Computed values

optPBE-vdW gives Rh2MnYLa in Pmmn, No. 59 (remark: doubtful: it includes the strain energy of another functional's geometry) a formation energy from the elements of -0.6 eV per atom. hybrid DFT (HSE06) predicts that Be2Cd3Se5 in Imm2, No. 44 has a formation energy from the elements of -0.8 eV per atom. r²SCAN+D3(BJ)-ATM predicts that Ag2IrI6 in R-3 has a formation energy from the elements of -0.4 eV per atom. DFT (PBEsol) predicts that Cu4Ni in I4/mmm, No. 139 has a formation energy from the elements of 0.0 eV per atom. DFT (LDA) predicts that Pb3Si2O7 in R-3c, No. 167 (remark: doubtful: it includes the strain energy of another functional's geometry) has a formation energy from the elements of -2.3 eV per atom. DFT (PBEsol) predicts that YNi2Zn in Pmma has a formation energy from the elements of -0.4 eV per atom. MS0 predicts that Sn2VS3Te2Se in Cm, No. 8 (remark: doubtful: it includes the strain energy of another functional's geometry) has a formation energy from the elements of -0.4 eV per atom. TM predicts that PdPt4MgSb in P4/mmm, No. 123 has a formation energy from the elements of -0.5 eV per atom. r²SCAN+D3(BJ)+SOC gives Bi2Cd6Ti15As in Fmmm, No. 69 (remark: doubtful: it includes the strain energy of another functional's geometry) a formation energy from the elements of -0.2 eV per atom. DFT (r2SCAN) gives PbCoFe14 in Cmmm, No. 65 (remark: doubtful: it includes the strain energy of another functional's geometry) a formation energy from the elements of 0.1 eV per atom. MS0 predicts that CrRh2Ge in I4/mmm (remark: doubtful: it includes the strain energy of another functional's geometry) has a formation energy from the elements of -0.5 eV per atom. DFT (r2SCAN) gives PtPd6Ge4 in P3m1, No. 156 (remark: doubtful: it includes the strain energy of another functional's geometry) a formation energy from the elements of -0.4 eV per atom. MACE-MPA-0 (machine-learned potential) predicts that Ni3TaSi5 in Imm2, No. 44 has a formation energy from the elements of -0.3 eV per atom. DFT (PBEsol) predicts that Rh8HfAg3 in P3m1, No. 156 has a formation energy from the elements of 0.0 eV per atom. RPA@r²SCAN predicts that ordered Hf0.5Zr0.5Se2 in P2/m, No. 10 has a formation energy from the elements of -1.5 eV per atom. hybrid DFT (HSE06) predicts that GaIn6Sb7 in R3, No. 146 has a formation energy from the elements of -0.2 eV per atom. WC gives ScC2 in C2/m, No. 12 (remark: doubtful: it includes the strain energy of another functional's geometry) a formation energy from the elements of -0.3 eV per atom. DFT (r2SCAN) predicts that Sc6ZnTe2 in P-62m has a formation energy from the elements of -0.7 eV per atom. PET-OMat-S (machine-learned potential) gives ScMnPb in Pnma a formation energy from the elements of -0.1 eV per atom. DFT (PBEsol) gives GeCSn6 in Cmm2, No. 35 a formation energy from the elements of 0.5 eV per atom. DFT (r2SCAN) gives CuSr2O2Cl2 in I4/mmm, No. 139 a formation energy from the elements of -2.4 eV per atom. DFT (PBEsol) predicts that W2Ta3V2C7 in R3m, No. 160 has a formation energy from the elements of -0.4 eV per atom. rev-vdW-DF2 predicts that TaMoTe4 in Amm2 has a formation energy from the elements of -0.3 eV per atom. r²SCAN+rVV10 gives Al8Ni2Rh3AgIr2 in Amm2, No. 38 (remark: doubtful: it includes the strain energy of another functional's geometry) a formation energy from the elements of -0.8 eV per atom.